Computed values

crystal & case & method & remark & binding energy Eb of the ruthenium 3d5/2 level with respect to the Fermi energy after calibration to one experimental line [eV] & Ru 3d5/2 CLS relative to the substrate component [eV] \\
\hline
Ru(0001)-(2×2) with 0.25 ML of O in hcp sites & surface Ru atom (bonded to O and 9 Ru, and to Hf of the adsorbate; 1.3 Å below the adsorbate-free surface's top heavy atom) beside intact adsorbed Hf(OMe)4, coverage = 0.99/nm2 & PBEsol ΔSCF on r2SCAN+rVV10 geometries & its lab check passed, but had no case like this & 279.81 & -0.18 \\